Computed values

| Crystal | Space group | System | Method | Remark | Result | measured |
|---|---|---|---|---|---|---|
| Ca2IrCdC | P4/mmm | - | HSEsol | - | computed band gap 0.00 eV | - |
| Ta5Cr | C2/m | +2% [001] uniaxial strain | DFT-PBEsol | without LO-TO splitting | maximum zone-center phonon frequency (no LO-TO splitting) 223 1/cm | - |
| LiNbRhGa | F-43m | - | PBEsol+DMFT | - | highest long-lived on-site d-electron moment in the paramagnetic (PM) phase 0.034 μ_B; largest instantaneous d-shell magnetic moment 1.742 μ_B | - |
| Pt4Hg | R-3m | - | DFT (LDA) | - | cell volume per atom 15.5 A^3/atom | - |
| ordered Mg0.5Cd0.25Zn0.25O | R-3m | - | DFT-r2SCAN | - | lattice parameter along the a axis 3.068 Å; unit-cell parameter c 30.44 Å; ρ 5.830 g/cm3; mean nearest-neighbor separation 2.148 Å; distance from zinc to the closest atom in its first coordination shell 2.161 Å; longest center-to-vertex distance in the Zn coordination polyhedron 2.161 Å | - |
| InAl5P3Bi3 | P3m1 | - | DFT-PBEsol | - | lowest q = 0 optical phonon frequency ν_opt (minus sign if imaginary) 16.40 1/cm | - |
| Y2Sc4In2PN | I4/mmm | - | DFT-PBEsol | - | cell volume per atom 21.4 A^3/atom | - |
| FeMn4 | I4/m | lattice parameters set to FeNi4 values | DFT-r2SCAN | - | total magnetic moment per atom 0.67 μ_B/atom | - |
| Mo2TaVC4 | R-3m | - | DFT-r2SCAN | - | computed band gap 0.00 eV | - |
| tetragonal lead titanate | P4mm | [001]–[100] shear strain: +0.75% | DFT-r2SCAN | doubtful: two programs disagree under PBEsol | ε(0) 39.8 | unstrained PbTiO3 (tetragonal perovskite, P4mm): static permittivity = 200 (298 K) |
| Ca2AuAg | P4/mmm | - | MACE-MPA-0 (machine-learned potential) | without LO-TO splitting | maximum zone-center phonon frequency (no LO-TO splitting) 165 1/cm | - |
| TaVSi2P2 | P4mm | - | vdW-DF3-opt1 | - | average DOS within approximately ±0.2 eV of the Fermi level 0.272 states/eV per atom | - |